First-principles data

Q: What does HSE06 hybrid DFT give for Mn on the Mo site (Mn_Mo) in molybdenum hemicarbide (P-31m, no. 162) (substituted fraction x = 1/18)?
A: The density of states within about 0.4 eV of the Fermi level is 0.431 states/eV per atom, the spin polarisation near the Fermi level is 1.66 %, the net spin moment of the cell is 4.2 μB and the largest spin moment on one atom is 3.774 μB.

Task: estimate the HSE06 hybrid DFT result for Au substituting for Hf in Hf2S (P63/mmc) (1 in 16).
Answer: density of states within about 0.4 eV of the Fermi level 0.230 states/eV per atom

Task: estimate the HSE06 hybrid DFT result for Ba4Sn3TeS12 (Pm, no. 6).
Answer: computed band gap 1.42 eV

Q: What does r2SCAN meta-GGA give for Cd2MgZn3O6 (Cm, no. 8)?
A: The computed band gap is 0.99 eV.

Task: estimate the r2SCAN meta-GGA result for Hf on the Sc site (Hf_Sc) in CaMgScIn (F-43m, no. 216) (substituted fraction x = 1/8).
Answer: lattice constant a 7.382 Å, mean distance from the doped site to its 8 nearest neighbours 3.163 Å and change in volume per atom -0.591 %

Task: estimate the r2SCAN meta-GGA result for the (010) surface plane of AuNi3Sn3 (Cm, no. 8) (slab thickness = 4.0 Å).
Answer: mean distance to the nearest neighbour 2.490 Å, distance between the film's outermost nuclei 2.943 Å and shortest distance between two atoms 2.436 Å

Q: What does GGA-PBEsol give for the (100) surface plane of Ir3Rh (I4/mmm, no. 139) (slab thickness = 7.6 Å)?
A: The density of states within about 0.2 eV of the Fermi level is 1.537 states/eV per atom.

Task: estimate the HSE06 hybrid DFT result for Ga6PSb5 (C2, no. 5).
Answer: computed band gap 0.84 eV

Q: What does HSE06 hybrid DFT give for Ta4CrW3N4 (I4mm, no. 107)?
A: The volume is 12.0 Å³/atom.

Q: What does HSE06 hybrid DFT give for neutral antisite Sb on the Ge sublattice (Sb_Ge) in V6GeSb (Pm-3, no. 200) (32 atoms per supercell, pure elements as reference) (remark: doubtful: it includes the strain energy of another functional's geometry)?
A: The defect formation energy is 0.01 eV.

Task: estimate the r2SCAN meta-GGA result for the (001) surface plane of Ta8Au (I4/mmm, no. 139) (slab thickness = 5.1 Å).
Answer: mean distance to the nearest neighbour 2.715 Å, distance between the film's outermost nuclei 3.638 Å and shortest distance between two atoms 2.675 Å

Q: What does GGA-PBEsol give for the (110) surface plane of Ca4AuSnN2 (Amm2, no. 38) (slab thickness = 4.3 Å)?
A: The density of states within about 0.2 eV of the Fermi level is 0.502 states/eV per atom.

Task: estimate the r2SCAN meta-GGA result for the (100) surface plane of Mg4Sn3 (Immm, no. 71) (slab thickness = 4.9 Å).
Answer: mean distance to the nearest neighbour 3.041 Å, distance between the film's outermost nuclei 3.169 Å and shortest distance between two atoms 3.001 Å

Q: What does GGA-PBEsol give for the (100) surface plane of BaZrIr (P4/nmm, no. 129) (slab thickness = 14.0 Å)?
A: The work function is 2.79 eV.

Q: What does GGA-PBEsol give for the (100) surface plane of ordered Mg0.75Zn0.25O (Imm2, no. 44) (slab thickness = 7.0 Å)?
A: The surface energy is 1.21 J/m2.

Q: What does GAM give for Co on the Nb site (Co_Nb) in A15 niobium-three-tin (Pm-3n, no. 223) (substituted fraction x = 1/24)?
A: The density of states within about 0.4 eV of the Fermi level is 1.029 states/eV per atom.

Q: What does GGA-PBEsol give for the (010) surface plane of Na3Sr2CaSb2Bi (Amm2, no. 38) (slab thickness = 20.9 Å)?
A: The mean distance to the nearest neighbour is 3.155 Å, the distance between the film's outermost nuclei is 19.44 Å and the shortest distance between two atoms is 2.979 Å.

Q: What does GGA-PBEsol give for the (10-11) surface plane of RaCd2Sb2 (P-3m1, no. 164) (slab thickness = 11.1 Å)?
A: The electron affinity is 3.27 eV.

Q: What does r2SCAN meta-GGA give for the (10-11) surface plane of Ag7In6 (R-3m, no. 166) (slab thickness = 14.4 Å)?
A: The work function is 4.21 eV.

Q: What does r2SCAN meta-GGA give for the (010) surface plane of Sc6SiTe5 (C2/m, no. 12) (slab thickness = 12.2 Å)?
A: The mean distance to the nearest neighbour is 2.737 Å, the distance between the film's outermost nuclei is 10.69 Å and the shortest distance between two atoms is 2.550 Å.

Task: estimate the GGA-PBEsol result for the (001) surface plane of ordered Cd0.5Hg0.5Te (Pnma, no. 62) (slab thickness = 18.0 Å).
Answer: surface energy 0.05 J/m2

Task: estimate the r2SCAN meta-GGA result for Fe substituting for Cu in RhCuSe4 (P2/m) (1 in 4).
Answer: substitution energy 0.07 eV

Q: What does PET-OMat-S (machine-learned potential) give for Co3RuCu2Al6 (I4mm, no. 107)?
A: The volume is 12.5 Å³/atom.

Task: estimate the r2SCAN meta-GGA result for a neutral Cu vacancy (V_Cu) (next to 6 Al and 6 Cu) in Pt2Cu3Al2 (R3m, no. 160) (28-atom supercell).
Answer: mean outward shift of the defect site's first shell of neighbours -0.012 Å and largest shift of a host atom 0.057 Å